Calculations on Ni-doped Mo(100) (one substitutional dopant, site 4.6 Å below the surface) with rev-vdW-DF2 (remark: run without spin, though it may be magnetic) yield a height of the nickel atom over the uppermost atoms of the pristine surface of -4.64 Å, an off-site displacement of Ni of 0.05 Å, a nearest-neighbor Ni–Mo distance of 2.71 Å, a Ni Bader charge of -0.43 e and a largest host-lattice atomic displacement u_max of 0.09 Å.